DFT results

* Li8PbO6 (octalithium plumbate) (No. 148), nitrogen replacing oxygen: r2SCAN with HSE06 band edges number of unpaired electrons per defect of charge +3 0.00, number of unpaired electrons per defect of charge +1 2, number of unpaired electrons per defect of charge 0 1, number of unpaired electrons per defect of charge -1 0.00
* strontium magnesium zinc fluoride SrMgZnF6 (No. 163), strontium-site vacancy: r2SCAN with HSE06 band edges (remark: further charges may be stable) number of unpaired electrons per defect of charge -1 1, number of unpaired electrons per defect of charge -2 0.00